DFT results

When tetragonal Cr$_2$B (r2SCAN structure) is calculated with LAK + Boltzmann transport with a constant mean free path (remark: the same calculation in r2SCAN missed its lab check; the lattice has imaginary phonons at 295 K in one or more functionals; so anisotropic that a polycrystal's value can lie far from the mean), the apparent carrier concentration from the magnitude of the mean Hall coefficient at 295 K is 2.75 ×10²² cm⁻³ and the 295 K Hall mobility per nm of MFP is 2.35 cm2/V·s.

When an isolated neutral Sc–Bi atom pair (lowest electronic state found, relative to the separate atoms) is calculated with scalar-relativistic LDA (remark: not checked against measurements; lacks spin-orbit coupling, which matters here), the pair interaction energy at an interatomic distance of 1.1 Å is 132.1 eV, the pair interaction energy at an interatomic distance of 1.2 Å is 89.40 eV, the pair interaction energy at an interatomic distance of 1.3 Å is 60.61 eV, the pair interaction energy at an interatomic distance of 1.4 Å is 40.41 eV, the pair interaction energy at an interatomic distance of 1.5 Å is 26.78 eV and the pair interaction energy at an interatomic distance of 1.6 Å is 17.24 eV.

When a Si atom (in F2Si; bonded to 2 F, and to Si and Ge of the surface) of reacted SiF2 (inserted into a surface Ge-Si bond) on Si$_{0.5}$Ge$_{0.5}$(100)-2×1 with 1 ML of H (one on every dimer atom) (coverage 0.82 per nm²) is calculated with r2SCAN+rVV10 (remark: one random arrangement of the alloy; other products may be lower), the silicon–fluorine bond length is 1.60 Å, the d(Si_ads–Si_surf) is 2.34 Å, the adsorbate–substrate bond distance d(Si–Ge) is 2.37 Å and the height above the topmost non-hydrogen atom of the adsorbate-free surface is 1.4 Å.

We ran transition-state theory on optB88-vdW//r2SCAN+rVV10 (no better than guessing on published processes) on the initial uptake of bis(cyclopentadienyl)dimethylhafnium after the inhibitor bis(dimethylamino)dimethylsilane (100 Pa; a full layer wherever it stays) on bare Cu(111) versus amorphous SiO2 with 4.1 OH per nm² (precursor at 10 Pa) (remark: r2SCAN+rVV10 missed its lab check on sticking probabilities; first steps on ideal surfaces, not a film's selectivity; one patch of a glass that a learned potential made; the limits are for a further step that takes 1 s or no time; the slab has a lower form; this approach missed its lab check on selectivity; uptake on Cu(111) may be too high; uptake on SiO2 is rough) and found that its lower limit of log10 r$_{uptake}$(Cu(111)) − log10 r$_{uptake}$(SiO$_2$) at 150 °C is 1.3, its lower limit of log10 r$_{uptake}$(Cu(111)) − log10 r$_{uptake}$(SiO$_2$) at 250 °C is 0.9, its lower limit of log10 r$_{uptake}$(Cu(111)) − log10 r$_{uptake}$(SiO$_2$) at 350 °C is 0.9, its upper bound for the uptake rate on Cu(111) relative to that on SiO$_2$, as log10, at 150 °C is 7.0, its upper bound for the uptake rate on Cu(111) relative to that on SiO$_2$, as log10, at 250 °C is 5.8 and its upper bound for the uptake rate on Cu(111) relative to that on SiO$_2$, as log10, at 350 °C is 5.0.

We ran transition-state theory on r2SCAN+rVV10 on tricarbonyl(trimethylenemethane)ruthenium adsorbed on a full inhibitor layer of butanal (bound by butanal + H* → C4H9O*; 3.0 per nm²), less one molecule per cell, on hydroxylated m-ZrO$_2$($\bar{1}$11) with 4.5 × 10¹⁴ bridging OH/cm² (1.33 nm² cell) (remark: not checked against measurements; with estimated vibrations) and found that its Arrhenius activation energy of molecular desorption at 250 °C is 0.93 eV, its log10 of the pre-exponential factor for molecular desorption in s⁻¹ at 250 °C is 18.3, its log10 k$_{des}$ (k$_{des}$ in s⁻¹) for desorption of the intact molecule at 150 °C is 7.2, its log10 k$_{des}$ (k$_{des}$ in s⁻¹) for desorption of the intact molecule at 250 °C is 9.3 and its log10 k$_{des}$ (k$_{des}$ in s⁻¹) for desorption of the intact molecule at 350 °C is 10.8.

We ran transition-state theory on r2SCAN+rVV10 on the reaction O-H* + Si(nPr)(OMe)3 → O-Si(nPr)(OMe)2* + MeOH (Si(nPr)(OMe)3 = trimethoxy(propyl)silane) on amorphous HfO2 with 6.7 OH per nm² (1.19 nm² cell, gas at 10 Pa) (remark: this method missed its lab check on sticking probabilities; one patch of a glass that a learned potential made) and found that its Arrhenius activation energy of the surface reaction starting from the adsorbed state at 250 °C is 0.60 eV, its log10(A / s⁻¹) for the reaction from the adsorbed state at 250 °C is 10.9, its log10 k$_{fwd}$ (k$_{fwd}$ in s⁻¹, adsorbed reactant) at 250 °C is 5.1 and its base-10 logarithm of the reactive sticking coefficient, 250 °C is -1.9.

We ran r2SCAN meta-GGA on Sn$_4$Hf$_5$ [#193] (r2SCAN structure) and found that its (ρ₀λ)_a, constant mean free path is 31.7 ×10⁻¹⁶ Ω m², its ρ₀λ product along c (constant mean free path approximation) is 14.5 ×10⁻¹⁶ Ω m² and its ρλ product (constant mean free path, from the direction-averaged conductivity) is 22.8 ×10⁻¹⁶ Ω m².

We ran HSE06 hybrid DFT on substitutional hydrogen (HC) in C [#227] (remark: this method missed its lab check) and found that its max. stable charge state q is 1 e and its lowest stable charge state is -2 e.

When solid Ta(iPr-famd)(NMe2)3(N3) (molecular crystal, space group P212121, 4 formula units per primitive cell) is calculated with r2SCAN-D4//rev-vdW-DF2 (remark: the same calculation in rev-vdW-DF2 missed its lab check on differences between like compounds), the static sublimation energy without vibrational contributions is 113.8 kJ mol⁻¹, the ΔH$_{subl}$ at 298 K (est., static energy less 2RT) is 108.8 kJ mol⁻¹ and the D4 dispersion contribution to the static sublimation energy is 71.5 kJ mol⁻¹.

When the second transition state in the aqueous cleavage of the Zr-N bond of ZrF3-NHZr(OH)3 (a cluster model of the oxidised surface of a nitride of Zr) by F⁻ (3 further explicit waters, etchant at 1 mol/L, a path on which the metal first binds the new group; at this point: Zr-N breaks) is calculated with ωB97M-V/SMD//B3LYP-D4, the Wiberg bond index (WBI) for the Zr-N bond to the departing group is 0.06, the intrinsic atomic orbital (IAO) charge on the Zr center is 1.86 e and the charge of the departing N atom in the intrinsic atomic orbital basis is -0.99 e.

When gaseous ZrF4(OH2) (name: aquatetrafluorozirconium) is calculated with binary-encounter-Bethe (BEB) theory on Hartree-Fock orbitals with an ωB97M-V threshold (remark: not checked against measurements; its ionization threshold is unsure; Hartree-Fock's electronic state may differ from DFT's), the σ$_{ion}$ (total, electron impact, 200 eV) is 8.39 Å², the σ$_{ion}$ (total, electron impact, 500 eV) is 5.60 Å² and the σ$_{ion}$ (total, electron impact, 1000 eV) is 3.58 Å².

When a free-standing 4.02 nm thick (100) film of TiN [#225] (19 atomic layers, 300 K, current along [011], by projection on atomic spheres) is calculated with r2SCAN meta-GGA, the G$_{layer}$/G$_{total}$ (ballistic, layer 7 from the top, Ti/N) is 5.3 %, the G$_{layer}$/G$_{total}$ (ballistic, layer 8 from the top, Ti/N) is 5.3 %, the G$_{layer}$/G$_{total}$ (ballistic, layer 9 from the top, Ti/N) is 5.2 % and the G$_{layer}$/G$_{total}$ (ballistic, layer 10 from the top, Ti/N) is 5.3 %.